The band of the antisymmetric Si-O stretch of O bonded to C and Si (mixed with the skeletal bend at Si bonded to C and three O; one mode per cell) at the reacting site after the step O-H* + Si(nPr)(OMe)3 → O-Si(nPr)(OMe)2* + MeOH on α-cristobalite SiO2(101) surface with 4.9 single silanol groups per nm² (A_cell = 1.6 nm²) was studied in DFT (PBEsol) (remark: such values missed their lab check in r2SCAN+rVV10; the product may have lower forms), where its vibrational frequency in the harmonic approximation equals 772 cm-1. gaseous LaH3⁺ (doublet, rearranged, cation of: lanthanum trihydride) was studied in ωB97X-D3(BJ), where its harm. freq. (mode 1/6, ascending) equals 139 cm-1, its harm. freq. (mode 2/6, ascending) equals 441 cm-1, its harm. freq. (mode 3/6, ascending) equals 810 cm-1, its harm. freq. (mode 4/6, ascending) equals 862 cm-1, its harm. freq. (mode 5/6, ascending) equals 1559 cm-1 and its harm. freq. (mode 6/6, ascending) equals 3992 cm-1. Within rev-vdW-DF2, the band of the C-H stretch of CH3 bonded to N (the highest in wavenumber of 3 such; 3 modes per cell) at the reacting site after the step N-H* + Hf(NMe2)4 → N-Hf(NMe2)3* + HNMe2 on β-Si3N4(0001) with NH2 and NH coverages of 6.0 and 6.0 nm⁻² (A_cell = 1.5 nm²) (remark: such values missed their lab check in r2SCAN+rVV10; the product may have lower forms) is found to have an intensity-weighted band center in the harmonic approximation of 2997 cm-1. Within r2SCAN+rVV10, a gain peak (mostly the Si-H stretch of SiH bonded to three C; the lower in wavenumber of 2 such) in the infrared difference spectrum (after less before, reacting groups only, field normal to the surface, 20 cm-1 line width) of the step SiH4(g) → SiH3* + H* (at two bonded surface atoms (bare Si and bare C)) on 4H-SiC(11-20) covered with hydrogen except at the reacting site (A_cell = 1.1 nm²) (remark: the product may have lower forms) is found to have a vibrational frequency in the harmonic approximation of 2160 cm-1. Within rev-vdW-DF2, the band of the Ge-H stretch of GeH bonded to Ge and two Si (one mode per cell) at the reacting site after the step SiH2Cl2(g) → SiHCl2* + H* (at the two atoms of one dimer (bare Ge and bare Ge)) on clean Si(001)-2×1 (2.4 nm² cell) (remark: the product may have lower forms) is found to have a vibrational frequency in the harmonic approximation of 1982 cm-1. Within RPBE at r2SCAN's lattice, Be_Hf in baddeleyite-type HfO2 (charge -2, C1 symmetry, local vibrational mode: the 2nd highest of 2) (remark: its lab check passed, but had no case like this; may lie within the host's longitudinal optical band) is found to have a vibrational frequency in the harmonic approximation of 866 cm-1. The band of the scissor of AsH2 bonded to Ge (one mode per cell) at the reacting site after the step AsH3(g) + H* → AsH2* + H2(g) (at a surface Ge atom) on H-covered Ge(111) surface (A_cell = 1.2 nm²) was studied in r2SCAN+rVV10 (remark: the product may have lower forms), where its vibrational frequency in the harmonic approximation equals 972 cm-1 and its harmonic wavenumber with deuterium substituted for hydrogen equals 692 cm-1. Within RPBE at r2SCAN's lattice, the Ca_Al–C_Al pair in α-Al2O3 (charge 0, C1 symmetry, local vibrational mode: the 2nd highest of 3) (remark: its lab check passed, but had no case like this) is found to have a vibrational frequency in the harmonic approximation of 1330 cm-1.